Computed values

[r2SCAN] Hf2FeCu in Fm-3m, (110) surface, 4.5 Å film: average distance from each atom to its closest neighbor = 2.544 Å, extent of the slab's atomic coordinates along the surface normal = 2.273 Å, minimum nearest-neighbour distance = 2.511 Å